Calculated properties

1. hydroxylated (0001) surface of α-Al2O3 with a bridging OH density of 15.3 nm⁻², Al atom (in CH4Al; bonded to H and C, and to 2 O of the surface) of reacted AlMe (turned into CH4Al (with H from the slab, on O)), surface coverage 0.73 nm⁻²: PBEsol ΔSCF on r²SCAN+rVV10 geometries (remark: its lab check passed, but had no case like this; its calibration, in a metal, may not carry over; other products may be lower) Al 2p3/2 XPS binding energy referred to the vacuum level of the surface before adsorption and calibrated to a single measured peak 77.35 eV
2. clean RuAl(110), surface Al atom (bonded to 6 Ru and 2 Al, and to F of the adsorbate; 0.2 Å above the adsorbate-free surface's top heavy atom; one of 2 alike) beside intact adsorbed SiF4, surface coverage 1.00 nm⁻²: PBEsol ΔSCF on r²SCAN+rVV10 geometries (remark: its lab check passed, but had no case like this; partly dissociated, with a bond stretched by over 18%; its calibration, in a metal, may not carry over; at best metastable, as a reacted form is lower) Al 2p3/2 core-level binding energy (CLBE, Fermi-level reference, aligned to one measured peak) 72.40 eV
3. clean NiAl(110), surface Al atom (bonded to 6 Ni and 4 Al, and to N of the adsorbate; 0.1 Å above the adsorbate-free surface's top heavy atom) beside intact adsorbed NO, surface coverage 1.08 nm⁻²: RPBE ΔSCF on r²SCAN+rVV10 geometries (remark: its lab check passed, but had no case like this; its calibration, in a metal, may not carry over) Al 2p3/2 core-level binding energy (CLBE, Fermi-level reference, aligned to one measured peak) 72.96 eV
4. bare Al(111), Al atom (bonded to 2 C and Cl) of intact adsorbed AlMe2Cl, coverage 0.91 per nm²: PBEsol ΔSCF on r²SCAN+rVV10 geometries (remark: its lab check passed, but had no case like this) Al 2p3/2 core-level binding energy (CLBE, Fermi-level reference, aligned to one measured peak) 72.92 eV, Al 2p3/2 binding energy shift relative to the substrate peak 0.27 eV
5. clean AlN(10-10), surface Al atom (bonded to 3 N, and to Cl of the adsorbate; 0.1 Å below the adsorbate-free surface's top heavy atom) beside reacted SiH2Cl2 (split into ClH2Si (on Al and N) and Cl (on Al)), surface coverage 1.08 nm⁻²: PBEsol ΔSCF on r²SCAN+rVV10 geometries (remark: its lab check passed, but had no case like this; its calibration, in a metal, may not carry over; other products may be lower) Al 2p3/2 XPS binding energy referred to the vacuum level of the surface before adsorption and calibrated to a single measured peak 77.93 eV
6. dehydrated amorphous SiO2 surface exposing strained silicon atoms and bearing 1.4 free OH groups per square nanometer, Al atom (bonded to O and 2 C, and to O of the surface) of intact adsorbed AlMe2(OiPr), surface coverage 0.69 nm⁻²: HSE06 ΔSCF on r²SCAN+rVV10 geometries (remark: its lab check passed, but had no case like this; one small patch, and a learned potential made the glass; the surface is metastable, as it has a lower form; its calibration, in a metal, may not carry over; at best metastable, as a reacted form is lower) Al 2p3/2 XPS binding energy referred to the vacuum level of the surface before adsorption and calibrated to a single measured peak 79.79 eV